When amorphous Sb38Ag6Se36Te20 is calculated with r2SCAN with HSE06's shift (remark: a learned potential made the glass; this method failed a lab check: Tauc gap, between like materials), the calculated Tauc gap is 0.928 eV.